Simulation summary

Formula & System & Theory & Remark & Result \\
\hline
B19 WIr & (110)-oriented surface, 3.5 Å thick film & vdW-DF-C09 & doubtful: it includes the strain energy of another functional's geometry & surface energy 4.05 J/m2 \\
hexagonal lanthanum bromide & I_Br, 1/18 substitution & HSE06 & doubtful: it includes the strain energy of another functional's geometry & substitution energy 0.71 eV \\